Computed values

With PBEsol on HSE06 geometries, we obtain for a nearest-neighbor Be(Ga)–V(Ga) pair in wurtzite gallium(III) nitride (charge -2, spin 1, about C1 symmetry, nucleus: Ga with 4 N at 1.92 to 1.97 Å, 1.92 Å from the atom with the most spin) (remark: the isotropic part lacks core polarization) an isotropic hf interaction constant a of ⁶⁹Ga of -53.2 MHz and a b(⁶⁹Ga) (axial hf term, A∥ = a + 2b) of 0.89 MHz.